Calculations on Cu incorporated on the Si sublattice (Cu_Si) in 4H-carborundum (4H structure, hexagonal Si lattice site, charge-neutral, spin moment 3 μB, orientation-averaged) with r2SCAN + T-matrix and Boltzmann transport (remark: this method missed its lab check; leaves out scattering by the defect's spin or reorientation) yield a defect concentration for a 10% reduction in lattice thermal conductivity at 300 K of 3.1e+18 per cm³ and a defect concentration for a 50% reduction in lattice thermal conductivity at 300 K of 7.6e+19 per cm³.